DFT results

alpha-B2O3 was studied in r2SCAN, where its r2SCAN electronic dielectric constant equals 2.69. Within r2SCAN, orthorhombic SrB4S7 (Pmn2_1) is found to have a r2SCAN electronic dielectric constant of 5.92. Within r2SCAN, trigonal Cd2YKTe4 (P-3m1) is found to have a r2SCAN electronic dielectric constant of 6.48. hexagonal In2Se3 (P6_3mc) was studied in r2SCAN, where its r2SCAN electronic dielectric constant equals 9.96. When In2Se3 (phase not stated) is measured, the electronic permittivity is 9.53. Sc2O3 (Amm2) was studied in r2SCAN, where its r2SCAN electronic dielectric constant equals 3.82. As measured, Sc2O3 (Ia-3) has an electronic permittivity of 4 (square of refractive index). Within r2SCAN, CuAlSeS (I212121) is found to have a r2SCAN electronic dielectric constant of 6.47. orthorhombic SnRb2Te4 (Pnma) was studied in r2SCAN, where its r2SCAN electronic dielectric constant equals 9.05. tetragonal Cd2SiTe4 (I-4) was studied in r2SCAN, where its r2SCAN electronic dielectric constant equals 8.50. cubic CsRuC3N3 (Fm-3m) was studied in r2SCAN, where its r2SCAN electronic dielectric constant equals 4.09. orthorhombic AlMg2CuS4 (Pmn2_1) was studied in r2SCAN, where its r2SCAN electronic dielectric constant equals 4.71. Within r2SCAN, tetragonal Be2ZnTe3 (I-4m2) is found to have a r2SCAN electronic dielectric constant of 7.19. tetragonal AlLiO2 (P-4m2) was studied in r2SCAN, where its r2SCAN electronic dielectric constant equals 2.71. Within r2SCAN, tetragonal ZrHfO4 (I-4m2) is found to have a r2SCAN electronic dielectric constant of 4.00. triclinic Ga8Te7Se5 (P1) was studied in r2SCAN, where its r2SCAN electronic dielectric constant equals 9.29. Cu5Ga2Al3O10 (R-3m) was studied in r2SCAN, where its r2SCAN electronic dielectric constant equals 5.34. NaCuAl2Te4 (Pmn21) was studied in r2SCAN, where its r2SCAN electronic dielectric constant equals 6.66. Within r2SCAN, rhombohedral Mg2SeS (R-3m) is found to have a r2SCAN electronic dielectric constant of 5.33. Within r2SCAN, BeCo2O4 (Fd-3m) is found to have a r2SCAN electronic dielectric constant of 6.44. Within r2SCAN, ZnAl2SiN4 (Pmn21) is found to have a r2SCAN electronic dielectric constant of 4.50. Within r2SCAN, monoclinic Fr2GeO3 (C2/m) is found to have a r2SCAN electronic dielectric constant of 2.99. Within r2SCAN, pyrochlore Ti2Y2O7 is found to have a r2SCAN electronic dielectric constant of 5.38. triclinic VHg2O3 (P-1) was studied in r2SCAN, where its r2SCAN electronic dielectric constant equals 8.82. triclinic Tl2SiS4 (P-1) was studied in r2SCAN, where its r2SCAN electronic dielectric constant equals 5.95. tetragonal ZnLa2BaO5 (I4/mcm) was studied in r2SCAN, where its r2SCAN electronic dielectric constant equals 4.45.